{"compound": "2H-copper(I) aluminate", "method": "LDA", "CBM effective mass [mₑ]": 0.66}
{"compound": "rock-salt chromium mononitride", "method": "GGA-PBEsol", "remark": "not the ground state", "E_f [eV/atom]": -0.46, "lab value": "formation enthalpy = -123 kJ/mol (298 K)"}